Calculated properties

The reaction Mo(CO)6 → Mo(CO)5* + CO* at a full inhibitor layer of butylphosphonic acid (bound by BuPO3H2 → PC4H10O3* + ½ H2; 5.6 per nm²), less one molecule per cell, on TiN (100), bare (1.78 nm² supercell) was studied in r2SCAN+rVV10 (remark: not checked against measurements; a surface atom is drawn up, over an unknown barrier; from a constrained structure, not a true saddle), where its E_TS relative to the separated reactants equals 5.08 eV and its inhibitor-induced shift in transition-state energy (inhibited minus uninhibited surface, each at its best site) equals 6.17 eV.

The reaction O-H* + Hf(NMe2)4 → O-Hf(NMe2)3* + HNMe2 (Hf(NMe2)4 = tetrakis(dimethylamido)hafnium) at a full inhibitor layer of HCOOH (bound by HCOOH + OH* → CHO2* + H2O; 6.7 per nm²), less one molecule per cell, on a-HfO2 with a surface OH coverage of 6.7 per nm² (1.19 nm² slab cell, gas phase at 10 Pa) was studied in transition-state theory on ωB97M-V//r2SCAN+rVV10 (remark: not checked against measurements; a lower path may exist; an unconfirmed saddle; one patch of a glass that a learned potential made; other bonds change too; the inhibitors move aside, over an unknown barrier; with estimated vibrations), where its log10 of net reaction events per site per second at 150 °C, disregarding competing reactions equals 4.1, its log10 of net reaction events per site per second at 250 °C, disregarding competing reactions equals 3.7 and its log10 of net reaction events per site per second at 350 °C, disregarding competing reactions equals 2.2.